Formula	System	Functional	Remark	Harmonic wavenumber [cm-1]
Si(100)-(2×1), with one NH2 and one H on each dimer, and every NH2 on the same side of the row	band of the N-H stretch of weakly hydrogen-bonded NH bonded to Mo and Si (one mode per cell) at the reacting site after the step N-H* + MoO2Cl2 → N-MoO2Cl* + HCl, 1.2 nm² cell	GGA-PBEsol	the product may have lower forms	2839